[r2SCAN+U] MnPtF6 (manganese platinum fluoride) in #148: linear strain along a (%) per 1% increase in volume = 0.55, axial strain εc (%) at a volume strain of 1% = -0.11
[r2SCAN] orthorhombic W2C: linear strain along a (%) per 1% increase in volume = 0.29, Δb/b (%) per 1% ΔV/V = 0.36, axial strain εc (%) at a volume strain of 1% = 0.35
[r2SCAN] Gd2CuO4 (gadolinium copper oxide) in #64: linear strain along a (%) per 1% increase in volume = 0.50, Δb/b (%) per 1% ΔV/V = 0.26, axial strain εc (%) at a volume strain of 1% = 0.25
[r2SCAN+rVV10] Mg(H2PO4)2·2H2O in #14: linear strain along a (%) per 1% increase in volume = 0.46, Δb/b (%) per 1% ΔV/V = 0.14, axial strain εc (%) at a volume strain of 1% = 0.20
[r2SCAN] Ba7SrTi8O24 (barium strontium titanium oxide) in #107: linear strain along a (%) per 1% increase in volume = 0.12, axial strain εc (%) at a volume strain of 1% = 0.76
[r2SCAN] Ta5Ga3 in I4/mcm: linear strain along a (%) per 1% increase in volume = 0.30, axial strain εc (%) at a volume strain of 1% = 0.39
[r2SCAN] defect-spinel Al2S3: linear strain along a (%) per 1% increase in volume = 0.34, axial strain εc (%) at a volume strain of 1% = 0.33
[r2SCAN+rVV10] CsErSiS4 in P212121: linear strain along a (%) per 1% increase in volume = 0.32, Δb/b (%) per 1% ΔV/V = 0.23, axial strain εc (%) at a volume strain of 1% = 0.44